Calculated properties

Pca2_1 Hf0.5Zr0.5O2 (101) slab in vacuum (8 cation layers), 1 NH3 adsorbed for every 37 Å² of each face, alternately stacked Hf and Zr planes, polar direction parallel to c
functional: one-shot HSE06 on r2SCAN+rVV10 orbitals and geometries
remark: not checked against measurements; the bare film is only metastable; it may have no barrier to the lower form; sensitive to the arrangement of H; only metastable
change in ionisation energy from the bare film (from the bulk band edge, mean of both faces): -0.18 eV

InGaZnO4 quenched into the amorphous state at 3 K ps⁻¹, O atom (neighbours Ga at 1.87 Å (which has 3 O), Ga at 1.89 Å (4 O), Zn at 2.05 Å (4 O); 2.21 Å from the defect) at an O vacancy holding one H (charge -1; as H on metal; the missing O was bonded to 1 In, 1 Ga and 1 Zn; nearest metals Zn at 1.7 Å, In at 2.0 Å, Ga at 2.6 Å, Ga at 3.4 Å and Ga at 3.6 Å)
functional: HSE06 on r2SCAN geometries
remark: such values missed their lab check; a learned potential made the glass; metals trap two of the electrons, and in HSE06 such forms are almost never as stable as charge +1
quadrupole coupling C_Q of ¹⁷O: 5.52 MHz
field-gradient asymmetry η: 0.40